DFT results

We ran r2SCAN ΔSCF on HSE06 geometries on a Si atom (bonded to 2 O at 1.64 to 1.66 Å, 1 C at 1.97 Å and 1 Si at 2.48 Å; 1.4 Å from the defect's centre; 1.6 Å into the amorphous SiO2 from the interface) at an O vacancy (charge 0; 2.6 Å into the amorphous SiO2 from the interface) in a stack of 4H-SiC(11̄00) with an overlayer of SiO₂ (remark: atoms' shifts narrowly missed their lab check; one small model of the interface; the frozen core made Si's shifts 12% too large in test molecules) and found that its core-level Si 2p binding-energy shift (relative to the same atom without the defect) is -0.53 eV.